DFT results

formula & case & functional & R(Ta-C) in the transition-state geometry, new bond [Å] & R(Al-Cl) in the transition-state geometry, new bond [Å] & TS bond length of the C–Al bond that is cleaved [Å] & TS bond length of the Ta–Cl bond that is cleaved [Å] & lower bound on the size of the imaginary frequency along the reaction coordinate at the TS [cm^-1] \\
\hline
hydroxylated (101) surface of α-cristobalite SiO$_{2}$, 4.9 OH nm⁻², all single silanols & reaction O-TaCl4* + AlMe3 → O-TaMeCl3* + AlMe2Cl (ligand swap with a co-reactant; following O-H* + TaCl5 → O-TaCl4* + HCl; the grafted Ta is bonded to one O and one OH of the surface), surface supercell of 1.63 nm² & r²SCAN+rVV10 & 2.25 & 2.20 & 2.49 & 2.66 & 63 \\